{"formula": "zincblende zinc sulfide", "sg": "F4̄3m", "case": "W_{Zn} center", "xc": "HSE", "distance from the W atom to its nearest neighbour, S (charge +2) [Å]": 2.30, "displacement of the W atom from the lattice site (charge +2) [Å]": 0.04, "distance from the W atom to its nearest neighbour, S (charge 0) [Å]": 2.32, "displacement of the W atom from the lattice site (charge 0) [Å]": 0.00, "distance from the W atom to its nearest neighbour, S (charge -1) [Å]": 2.40, "displacement of the W atom from the lattice site (charge -1) [Å]": 0.27}